{"formula": "WGeSi", "sg": "Fdd2, No. 43", "xc": "r2SCAN", "ρ [g/cm³]": 11.08, "mean NN distance [Å]": 2.624, "lattice parameter along the a axis [Å]": 4.662, "unit-cell parameter b [Å]": 9.046, "unit cell dimension c [Å]": 8.088, "average distance from the W site to its 10 nearest neighbors [Å]": 2.671}